At the DFT (r2SCAN) level, a zinc atom occupying a silicon lattice site (Zn_Si) (5-fold site) in Ba2Au4AgSi3 [C222, #21] (on 1 of 9 sublattice sites) shows a density of states within about 0.4 eV of the Fermi level of 0.355 states/eV per atom.
According to hybrid DFT (HSE06), the neutral sulfur vacancy (V_S) (next to 3 In) in In3GaSeS3 [Pm, #6] (simulation box of 32 atoms) has a mean outward shift of the defect site's first shell of neighbours of -0.029 Å and a largest shift of a host atom of 0.834 Å.
At the DFT (r2SCAN) level, a tin atom occupying an arsenic lattice site (Sn_As) in Rb4PtAs2 [R-3m, #166] (on 1 of 8 sublattice sites) shows a substitution energy of 1.14 eV.
According to DFT (r2SCAN), the (110) surface of PdCrO4 [I4_1md, #109] (thickness t = 8.9 Å) has a net moment of 0.17 μB/atom.
According to r2SCAN+SOC, TaNbWAl9 [Fmm2, #42] has a density of states within about 0.4 eV of the Fermi level of 0.291 states/eV per atom.
According to optPBE-vdW, a neutral Ga vacancy in GaSb [R-3m] (28-atom cell, Ga-rich) has a defect formation energy of 1.53 eV.
At the SevenNet-l3i5 (machine-learned potential) level, La4Ni3Pt3Mn2Si8 [C2, #5] shows a volume of 17.2 Å³/atom.
At the MACE-MPA-0 (machine-learned potential) level, the neutral iridium vacancy (V_Ir) in YIrAsO [P4/nmm, #129] (32-atom supercell, elemental reference states) shows a defect formation energy of 0.72 eV.
At the r2SCAN+SOC level, MgZnGa [C2/m, #12] (remark: doubtful: it includes the strain energy of another functional's geometry) shows an energy of formation of -0.12 eV/atom.
At the DFT (r2SCAN) level, Zr4AsSeS4 [Cm, #8] shows an energy of formation of -1.68 eV/atom.
According to DFT-PBEsol, the (110) surface of Sc4HfNi5 [P4/mmm, #123] (thickness t = 8.8 Å) has a surface energy of 1.50 J/m2.
At the DFT (LDA) level, Ti8Al2C3N3 [P-3m1, #164] shows a density of states within about 0.4 eV of the Fermi level of 0.330 states/eV per atom.